Calculated properties

With PET-OMAD-S (machine-learned potential), we obtain for BaCd2AgSi in I4mm an E_form of -0.3 eV/atom.
Calculations on HgIn4As4S in R3m (cell parameters taken from HgIn4P4S) with TASK yield a calculated E_gap of 0.8 eV.